Computed values

Formula; Space group; Case; Theory; Remark; Result
m-HfO2; -; calcium incorporated on the hafnium sublattice (Ca_Hf), net spin 1 μB at charge -1 and 0 μB at charge -2; HISS; "one charge is never the lowest (negative U); from an extrapolated curve; such values missed their lab check"; "relaxation energy in charge state -1, from the equilibrium geometry of charge state -2 1.41 eV; mean number of phonons emitted (Huang–Rhys factor) on relaxing in charge state -1 from the charge -2 geometry 41"
4H-SiC; -; oxygen incorporated on the carbon sublattice (O_C), on the hexagonal site of C, net spin 0 μB at charge +2 and 1 μB at charge +1; HISS; such values missed their lab check; "relaxation energy in charge state +2, from the equilibrium geometry of charge state +1 0.85 eV; mean number of phonons emitted (Huang–Rhys factor) on relaxing in charge state +2 from the charge +1 geometry 20; effective phonon frequency ħΩ for charge state +2 in the +2/+1 configuration coordinate diagram 39 meV; relaxation energy in charge state +1, from the equilibrium geometry of charge state +2 0.61 eV; mean number of phonons emitted (Huang–Rhys factor) on relaxing in charge state +1 from the charge +2 geometry 12; effective phonon frequency ħΩ for charge state +1 in the +2/+1 configuration coordinate diagram 44 meV"
alpha-quartz SiO2; P3221; iridium in an interstitial position (Ir_i), net spin 1 μB at charge 0 and 0 μB at charge -1; r2SCAN meta-GGA; such values missed their lab check; "relaxation energy in charge state 0, from the equilibrium geometry of charge state -1 1.16 eV; mean number of phonons emitted (Huang–Rhys factor) on relaxing in charge state 0 from the charge -1 geometry 52; effective phonon frequency ħΩ for charge state 0 in the 0/-1 configuration coordinate diagram 17 meV; relaxation energy in charge state -1, from the equilibrium geometry of charge state 0 1.40 eV; mean number of phonons emitted (Huang–Rhys factor) on relaxing in charge state -1 from the charge 0 geometry 48; effective phonon frequency ħΩ for charge state -1 in the 0/-1 configuration coordinate diagram 23 meV"
beta-Ga2O3; -; nitrogen incorporated on the oxygen sublattice (N_O), on the O site with 4 Ga neighbours at a mean 2.01 Å, net spin 1 μB at charge 0 and 0 μB at charge -1, in a metastable form at charge 0; HISS; such values missed their lab check; "relaxation energy in charge state 0, from the equilibrium geometry of charge state -1 1.46 eV; mean number of phonons emitted (Huang–Rhys factor) on relaxing in charge state 0 from the charge -1 geometry 44; effective phonon frequency ħΩ for charge state 0 in the 0/-1 configuration coordinate diagram 29 meV; relaxation energy in charge state -1, from the equilibrium geometry of charge state 0 1.78 eV; mean number of phonons emitted (Huang–Rhys factor) on relaxing in charge state -1 from the charge 0 geometry 40; effective phonon frequency ħΩ for charge state -1 in the 0/-1 configuration coordinate diagram 41 meV"
InGaZnO4; P2/m; oxygen vacancy defect next to lithium incorporated on the zinc sublattice (Vac_O–Li_Zn), with its cations ordered, on the O site with 3 In + 1 Zn neighbours at a mean 2.12 Å, net spin 1 μB at charge 0 and 0 μB at charge -1; DD-r2SCAN; "one charge is never the lowest (negative U); such values missed their lab check"; "relaxation energy in charge state 0, from the equilibrium geometry of charge state -1 1.04 eV; mean number of phonons emitted (Huang–Rhys factor) on relaxing in charge state 0 from the charge -1 geometry 41; effective phonon frequency ħΩ for charge state 0 in the 0/-1 configuration coordinate diagram 21 meV; relaxation energy in charge state -1, from the equilibrium geometry of charge state 0 0.85 eV; mean number of phonons emitted (Huang–Rhys factor) on relaxing in charge state -1 from the charge 0 geometry 31; effective phonon frequency ħΩ for charge state -1 in the 0/-1 configuration coordinate diagram 22 meV"
alpha-Al2O3; R-3c; hafnium incorporated on the aluminum sublattice (Hf_Al), net spin 0 μB at charge -1 and 1 μB at charge -2; r2SCAN meta-GGA; "one charge would lose its carrier to a band; from an extrapolated curve; such values missed their lab check"; "relaxation energy in charge state -2, from the equilibrium geometry of charge state -1 1.17 eV; mean number of phonons emitted (Huang–Rhys factor) on relaxing in charge state -2 from the charge -1 geometry 25"
diamond cubic Si; Fd-3m; interstitial Hf, net spin 2 μB at charge +2 and 3 μB at charge +1; DD-r2SCAN; "the spin is unsure; such values missed their lab check"; "relaxation energy in charge state +2, from the equilibrium geometry of charge state +1 0.08 eV; mean number of phonons emitted (Huang–Rhys factor) on relaxing in charge state +2 from the charge +1 geometry 3.0; effective phonon frequency ħΩ for charge state +2 in the +2/+1 configuration coordinate diagram 26 meV; relaxation energy in charge state +1, from the equilibrium geometry of charge state +2 0.08 eV; mean number of phonons emitted (Huang–Rhys factor) on relaxing in charge state +1 from the charge +2 geometry 2.9; effective phonon frequency ħΩ for charge state +1 in the +2/+1 configuration coordinate diagram 27 meV"
β-Si3N4; P63/m; interstitial C, net spin 1 μB at charge +3 and 0 μB at charge +2, in a metastable form at charge +2; r2SCAN meta-GGA; "from an extrapolated curve; such values missed their lab check"; "relaxation energy in charge state +3, from the equilibrium geometry of charge state +2 1.51 eV; mean number of phonons emitted (Huang–Rhys factor) on relaxing in charge state +3 from the charge +2 geometry 22"
AlN; -; carbon incorporated on the nitrogen sublattice (C_N), net spin 1 μB at charge +4 and 0 μB at charge +3; DD-r2SCAN; "it has rearranged away from the named sites; one charge is never the lowest (negative U); a lower electronic state was found; an unsure charge correction; such values missed their lab check"; "relaxation energy in charge state +4, from the equilibrium geometry of charge state +3 1.39 eV; mean number of phonons emitted (Huang–Rhys factor) on relaxing in charge state +4 from the charge +3 geometry 28; effective phonon frequency ħΩ for charge state +4 in the +4/+3 configuration coordinate diagram 45 meV; relaxation energy in charge state +3, from the equilibrium geometry of charge state +4 1.30 eV; mean number of phonons emitted (Huang–Rhys factor) on relaxing in charge state +3 from the charge +4 geometry 31; effective phonon frequency ħΩ for charge state +3 in the +4/+3 configuration coordinate diagram 37 meV"
GaN; -; nitrogen vacancy defect (Vac_N), net spin 0 μB at charge +3 and 1 μB at charge +2; DD-r2SCAN; "one charge is never the lowest (negative U); such values missed their lab check"; "relaxation energy in charge state +3, from the equilibrium geometry of charge state +2 0.86 eV; mean number of phonons emitted (Huang–Rhys factor) on relaxing in charge state +3 from the charge +2 geometry 37; effective phonon frequency ħΩ for charge state +3 in the +3/+2 configuration coordinate diagram 20 meV; relaxation energy in charge state +2, from the equilibrium geometry of charge state +3 0.95 eV; mean number of phonons emitted (Huang–Rhys factor) on relaxing in charge state +2 from the charge +3 geometry 37; effective phonon frequency ħΩ for charge state +2 in the +3/+2 configuration coordinate diagram 23 meV"
monoclinic ZrO2; -; sulfur incorporated on the oxygen sublattice (S_O), on the O site with 3 Zr neighbours at a mean 2.09 Å, net spin 0 μB at charge +2 and 1 μB at charge +1; HSE06 hybrid DFT; "it has rearranged away from the named sites; one charge is never the lowest (negative U); such values missed their lab check"; "relaxation energy in charge state +2, from the equilibrium geometry of charge state +1 2.41 eV; mean number of phonons emitted (Huang–Rhys factor) on relaxing in charge state +2 from the charge +1 geometry 41; effective phonon frequency ħΩ for charge state +2 in the +2/+1 configuration coordinate diagram 56 meV; relaxation energy in charge state +1, from the equilibrium geometry of charge state +2 1.99 eV; mean number of phonons emitted (Huang–Rhys factor) on relaxing in charge state +1 from the charge +2 geometry 62; effective phonon frequency ħΩ for charge state +1 in the +2/+1 configuration coordinate diagram 29 meV"
ordered Hf0.5Zr0.5O2; Pc; oxygen vacancy defect (Vac_O), on the O site with 2 Hf + 2 Zr neighbours at a mean 2.19 Å, net spin 1 μB at charge -1 and 0 μB at charge -2; HSE06 hybrid DFT; such values missed their lab check; "relaxation energy in charge state -1, from the equilibrium geometry of charge state -2 0.77 eV; mean number of phonons emitted (Huang–Rhys factor) on relaxing in charge state -1 from the charge -2 geometry 19; effective phonon frequency ħΩ for charge state -1 in the -1/-2 configuration coordinate diagram 31 meV; relaxation energy in charge state -2, from the equilibrium geometry of charge state -1 0.68 eV; mean number of phonons emitted (Huang–Rhys factor) on relaxing in charge state -2 from the charge -1 geometry 16; effective phonon frequency ħΩ for charge state -2 in the -1/-2 configuration coordinate diagram 31 meV"